Simulation summary

Task: estimate the GGA-PBE result for wurtzite MgSe (space group P63mc) (at 3 GPa).
Answer: V/N 25.9 Å3/atom